Zr₂Nb₂Pd (I4/mmm) by PET-OMAD-S (machine-learned potential) -> lowest optical phonon at the zone centre (negative if imaginary) 87.27 cm⁻¹
BaSrPtCl (P2₁/m) by GGA-PBEsol -> elastic Debye temperature 163.4 K